DFT results

## Hf3ON [R3m]
PBEsol results
lowest optical-branch frequency at the BZ center (negative for an imaginary mode): 80.94 cm-1

## GeSi3C4 [P-4m2], +1.5% uniaxial strain along [001]
r2SCAN results
lowest optical-branch frequency at the BZ center (negative for an imaginary mode): 212.6 cm-1
mean high-frequency relative permittivity: 6.801
n_∞ (orientational average): 2.608

## lead cadmium telluride (PbCd3Te4) [Cm]
PBEsol results
lowest optical-branch frequency at the BZ center (negative for an imaginary mode): 21.52 cm-1

## Sc2Cu2GeSn [P3m1]
PET-OMAD-S (machine-learned potential) results
lowest optical-branch frequency at the BZ center (negative for an imaginary mode): 113.4 cm-1